Computed values

Ho2ZnTiO6 (space group P21/m) by r2SCAN -> mean atomic volume 11 Å^3/atom
Li2EuGeS4 (space group I-42m) by r2SCAN -> mass density 3.70 g/cc, ΔE vs. competing phases -22 meV per atom, cohesive energy 4.04 eV per atom [experiment: density = 3.694 g/cm³ (tetragonal, 173 K, calculated from X-ray cell)]
CsPH2 (space group Amm2) by HSE06, on the structure from r2SCAN+rVV10 -> HSE06 electronic dielectric constant 3.60
SrMgSi (space group P4/nmm) by rev-vdW-DF2 -> net magnetic moment μ 0.0 Bohr magnetons per atom